Simulation summary

Q: What does r²SCAN+SOC give for LaTaNbRu3 [I4/mmm]?
A: The atomic volume is 18 Å^3/atom.

Task: estimate the MACE-MPA-0+D3(BJ) (machine-learned potential) result for TlIn3H4S4 [P1] (remark: without LO-TO splitting).
Answer: highest phonon wavenumber at q = 0 (without LO–TO splitting) 4170 cm^-1

Task: estimate the BEEF-vdW result for orthorhombic Sr2PtP [Amm2, No. 38].
Answer: formation enthalpy -0.9 eV atom⁻¹

Q: What does vdW-DF2 give for tetragonal Sc2FeRu [P4/mmm, No. 123] (remark: doubtful: it includes the strain energy of another functional's geometry)?
A: The mixing energy relative to ScFe and ScRu in the Pm-3m structure is -5.229 meV per atom.

Task: estimate the DFT (LDA) result for rhombohedral SrZnAsI [R-3m, No. 166] (remark: doubtful: the gap is so narrow that the bands may be inverted).
Answer: CBM effective mass 0.12 m_0

Task: estimate the DFT-HSE06 result for monoclinic ordered In0.25Al0.75As0.5Sb0.25P0.25 [Pm, No. 6].
Answer: atomic volume 25 Å^3/atom

Q: What does v2-sregTM give for rhombohedral B4PAsSb2 [R3m, No. 160]?
A: The hole effective mass (harmonic mean over directions) is 0.235 m_0.

Q: What does DFT-r2SCAN give for orthorhombic MnB4 [Pnnm, No. 58]?
A: The magnetic moment per atom is 0.1 Bohr magnetons per atom.